Calculated properties

Compound  Case  Theory  Remark  ⁶⁷Zn C_Q [MHz]
non-crystalline Ga-Zn oxide of metal composition Ga:Zn = 1:5  Zn atom (bonded to 4 O; 3.91 Å from the defect) at an O vacancy (charge 0; the missing O was bonded to 2 Ga and 1 Zn; nearest metals Ga at 1.3 Å, Ga at 1.5 Å, Zn at 2.6 Å, Zn at 3.1 Å and Zn at 3.1 Å)  HSE06 on r2SCAN geometries  such values missed their lab check; a learned potential made the glass  -22.3
non-crystalline In-Zn oxide of metal composition In:Zn = 1:5  Zn atom (bonded to 4 O; 3.50 Å from the defect) at an O vacancy (charge +2; the missing O was bonded to 2 In and 2 Zn; nearest metals Zn at 2.3 Å, Zn at 2.4 Å, In at 2.4 Å, In at 2.7 Å and Zn at 2.9 Å)  LAK on r2SCAN geometries  such values missed their lab check; a learned potential made the glass  21.8
non-crystalline Ga-Zn oxide of metal composition Ga:Zn = 1:2  Zn atom (bonded to 4 O at 1.92 to 2.02 Å), undefected host, quenched structure no. 7  LAK on r2SCAN geometries  such values missed their lab check; a learned potential made the glass  23.0